First-principles data

Zr2CoAu in Amm2 by r2SCAN => mean Bader basin volume (Zr) 14.8 Å³, mean Bader basin volume (Co) 19.7 Å³, mean Bader basin volume (Au) 25.1 Å³
strontium silver antimonide (Sr3Ag2Sb4) in C2/m by r2SCAN+rVV10 => states at Fermi level with spin-orbit coupling 0.06 per eV per atom